Calculated properties

DFT (r2SCAN) gives Mg replacing Hf neighboring La replacing Hf in polar orthorhombic hafnia [Pca21] (remark: the host may rearrange around La_Hf–Mg_Hf(+2); the host may rearrange around La_Hf(+1); the host may rearrange around Mg_Hf(+1)) a binding energy (positive if they attract) (La_Hf(+1) + Mg_Hf(+1) → La_Hf–Mg_Hf(+2)) of 0.83 eV.